Computed values

[r2SCAN meta-GGA] RaEuF5 (C2/c), 151Eu Mössbauer spectrum: isomer shift against EuF3 (Eu) = 1.9 mm/s
[r2SCAN meta-GGA] EuBiO2F (P21/m), 151Eu Mössbauer spectrum: isomer shift against EuF3 (Eu) = -8.3 mm/s
[r2SCAN meta-GGA] EuCoSiN (P4/nmm), 151Eu Mössbauer spectrum: isomer shift against EuF3 (Eu) = -5.9 mm/s
[r2SCAN meta-GGA] europium actinium aluminum oxide (EuAcAl3O7) (P21), Mössbauer hyperfine parameters of 151Eu: isomer shift against EuF3 (Eu) = -13.8 mm/s, quadrupole coupling (Eu) = -19.44 mm/s, field gradient Vzz (Eu) = -15.5 ×10²¹ V/m², field gradient's asymmetry (Eu) = 0.59